PdAuSnBi (space group P3m1), neutral Pd vacancy, 36-atom cell | r²SCAN | density of states within about 0.4 eV of the Fermi energy: 0.420 states/eV per atom
Sc3RhGaAl2Sn2 (space group Amm2) | N12 | density of states within about 0.4 eV of the Fermi energy: 0.402 states/eV per atom
L10 AuCu (space group P4/mmm), W substituting for Au, 1 in 16 | HSE06 | density of states within about 0.4 eV of the Fermi energy: 0.284 states/eV per atom
Mg2FeO4 (space group I41/amd), Mn substituting for Mg, 1 in 8 | PBEsol | density of states within about 0.4 eV of the Fermi energy: 0.305 states/eV per atom | spin polarization near EF: 98.89 % | total magnetization of the cell: 21 μB | largest on-site spin moment: 3.469 μB